DFT results

[HSE06 hybrid DFT] titanium on hafnium's site in a stack of monoclinic HfO₂(010) sandwiched between TiN(001) electrodes with 3.7 more oxygen atoms per nm², 10.6 Å from the electrode's outer plane at interface 2, in the monoclinic HfO2, at a site bonded to 7 O, 9.4×10¹³ per cm² (remark: one site in one model; another charge is nearly as low): charge state at the electrode Fermi level = -1 e, Bader electron transfer from the defect to the electrode = -0.45, shortest bond length of the Ti atom, to O = 2.01 Å, Bader charge of the Ti atom = 2.10 e